We ran r2SCAN+SOC on a (100)-oriented surface of MgIrZn2 in I4/mmm (7.6 Å thick layer) and found that its theoretical bandgap is 0.00 eV.